Computed values

Task: estimate the DFT-r2SCAN result for Hf2Sn2Te3SSe4 (space group P1).
Answer: Te–neighbour distance averaged over the 2 closest atoms 2.747 Å

Q: What does r²SCAN+D3(BJ) give for TeSe (space group C2)?
A: The Te–neighbour distance averaged over the 2 closest atoms is 2.612 Å and the Se–neighbour distance averaged over the 2 closest atoms is 2.612 Å.

Q: What does DFT-PBE give for Ga₂Cs₂TeS₃ (space group P1, No. 1)?
A: The Te–neighbour distance averaged over the 2 closest atoms is 2.650 Å.

Task: estimate the DFT-PBE result for Ge₂BiSbTeSe₄ (space group Cm, No. 8).
Answer: Te–neighbour distance averaged over the 2 closest atoms 2.893 Å and Se–neighbour distance averaged over the 2 closest atoms 2.752 Å

Task: estimate the PBE+D3(BJ) result for BiSb₃STeSe₄ (space group Cm, No. 8).
Answer: Te–neighbour distance averaged over the 2 closest atoms 2.873 Å and Se–neighbour distance averaged over the 2 closest atoms 2.801 Å

Q: What does DFT-PBEsol give for Ge₂BiSb₃Te₂Se₆ (space group Cm, No. 8)?
A: The Te–neighbour distance averaged over the 2 closest atoms is 2.923 Å and the Se–neighbour distance averaged over the 2 closest atoms is 2.721 Å.